Computed values

[DFT-HSE06] V_N–O pair near the Si₃N₄/GaN heterointerface on the polar faces, 1.4 Å inside GaN from interface 1, Si₃N₄/GaN on the (0001) Ga face (remark: one site in one model; not checked against measurements): binding energy of O relative to a free O atom (positive if bound), charge state +1 before and after binding = 7.79 eV, E_b vs. free O atom (E_F = E_V of GaN, positive when bound) = 6.90 eV, oxygen binding energy referenced to the isolated atom (Fermi energy at the center of the GaN bandgap, positive if favorable) = 7.79 eV